First-principles data

Crystal & Symmetry & Method & Result \\
\hline
AgBi$_{2}$RuO$_{6}$ & R3 & DFT (r2SCAN) & electron density of states mass 3.6 m_e; effective density of conduction states at 300 K 1.7e+20 per cm³; distance to the next conduction band of its spin 0.23 eV; hole mass 3.6 m_e; hole density of states mass 6.0 m_e; effective density of valence states at 300 K 3.7e+20 per cm³ \\
Ce$_{3}$Si$_{6}$N$_{11}$ & P4bm & DFT (r2SCAN) & electron density of states mass 8.4 m_e; effective density of conduction states at 300 K 6.1e+20 per cm³; distance to the next conduction band of its spin 0.00 eV; distance to the conduction bottom of the other spin 0.60 eV; hole density of states mass 19 m_e; effective density of valence states at 300 K 2.1e+21 per cm³ \\
C$_{22}$H$_{36}$F$_{8}$I$_{2}$N$_{2}$O$_{2}$ & P$\bar{1}$ & r2SCAN+rVV10 & electron density of states mass 13 m_e; effective density of conduction states at 300 K 1.2e+21 per cm³; distance to the next conduction band of its spin 0.79 eV; hole density of states mass 16 m_e; effective density of valence states at 300 K 1.6e+21 per cm³; distance to the next valence band of its spin 1.23 eV \\
InGa$_{2}$As$_{3}$ & Cc & r2SCAN+rVV10 & electron density of states mass 0.042 m_e; effective density of conduction states at 300 K 2.1e+17 per cm³; distance to the next conduction band 0.56 eV; hole mass 0.40 m_e; hole density of states mass 0.97 m_e; effective density of valence states at 300 K 2.4e+19 per cm³ \\
Ga$_{2}$PaCl$_{8}$ & C2/m & r2SCAN+rVV10 & electron density of states mass 11 m_e; effective density of conduction states at 300 K 9.7e+20 per cm³; distance to the next conduction band of its spin 0.12 eV; distance to the conduction bottom of the other spin 0.45 eV; hole density of states mass 22 m_e; effective density of valence states at 300 K 2.5e+21 per cm³ \\
Cs3CeY2S6 & C2/m & r2SCAN+rVV10 & electron density of states mass 0.88 m_e; effective density of conduction states at 300 K 2.1e+19 per cm³; distance to the next conduction band of its spin 0.33 eV; distance to the conduction bottom of the other spin 0.05 eV; hole density of states mass 20 m_e; effective density of valence states at 300 K 2.3e+21 per cm³ \\
perovskite GdTiO$_{3}$ & - & r2SCAN+U & electron density of states mass 1.9 m_e; effective density of conduction states at 300 K 6.7e+19 per cm³; distance to the next conduction band of its spin 0.18 eV; distance to the conduction bottom of the other spin 0.56 eV; hole mass 8.4 m_e; hole density of states mass 9.6 m_e \\
CaAlNbO$_{5}$ & C2/c & DFT (r2SCAN) & electron density of states mass 2.0 m_e; effective density of conduction states at 300 K 7.3e+19 per cm³; distance to the next conduction band 0.03 eV; hole mass 3.2 m_e; hole density of states mass 5.2 m_e; effective density of valence states at 300 K 3e+20 per cm³ \\
Ba$_{2}$Ca$_{2}$P$_{2}$S & I4/mmm & r2SCAN+rVV10 & electron density of states mass 0.43 m_e; effective density of conduction states at 300 K 7.2e+18 per cm³; distance to the next conduction band 0.87 eV; hole mass 0.78 m_e; hole density of states mass 2.2 m_e; effective density of valence states at 300 K 8.3e+19 per cm³ \\
BiAlO3 & Pmc21 & DFT (r2SCAN) & electron density of states mass 0.57 m_e; effective density of conduction states at 300 K 1.1e+19 per cm³; distance to the next conduction band 0.00 eV; hole mass 0.80 m_e; hole density of states mass 0.78 m_e; effective density of valence states at 300 K 1.7e+19 per cm³ \\
LaPmO$_{2}$Br$_{2}$ & P4mm & r2SCAN+rVV10 & electron density of states mass 0.83 m_e; effective density of conduction states at 300 K 1.9e+19 per cm³; distance to the next conduction band 0.53 eV; hole mass 1.5 m_e; hole density of states mass 2.7 m_e; effective density of valence states at 300 K 1.1e+20 per cm³ \\
La$_{2}$Cu$_{2}$O$_{5}$ & P$\bar{1}$ & DFT (r2SCAN) & electron density of states mass 8.3 m_e; effective density of conduction states at 300 K 6e+20 per cm³; distance to the next conduction band of its spin 0.00 eV; hole mass 3.8 m_e; hole density of states mass 5.2 m_e; effective density of valence states at 300 K 3e+20 per cm³ \\
BaAg2SiTeS3 & Cm & r2SCAN+rVV10 & electron density of states mass 0.24 m_e; effective density of conduction states at 300 K 2.9e+18 per cm³; distance to the next conduction band 1.48 eV; hole mass 0.51 m_e; hole density of states mass 0.51 m_e; effective density of valence states at 300 K 9.2e+18 per cm³ \\
thallium calcium uranium selenide (Tl₃Ca₂USe₆) & C2/m, monoclinic & r2SCAN+rVV10 & electron density of states mass 7.1 m_e; effective density of conduction states at 300 K 4.7e+20 per cm³; distance to the next conduction band of its spin 0.00 eV; hole mass 0.94 m_e; hole density of states mass 1.2 m_e; effective density of valence states at 300 K 3.3e+19 per cm³ \\
Pr$_{3}$Si$_{2}$S$_{8}$Cl & C2/c & DFT (r2SCAN) & electron density of states mass 2.8 m_e; effective density of conduction states at 300 K 1.2e+20 per cm³; distance to the next conduction band 0.00 eV; hole mass 2.5 m_e; hole density of states mass 6.7 m_e; effective density of valence states at 300 K 4.3e+20 per cm³ \\
InSbTe$_{3}$ & R3m & r2SCAN+rVV10 & electron density of states mass 0.79 m_e; effective density of conduction states at 300 K 1.8e+19 per cm³; distance to the next conduction band 1.75 eV; hole mass 0.39 m_e; hole density of states mass 1.3 m_e; effective density of valence states at 300 K 3.6e+19 per cm³ \\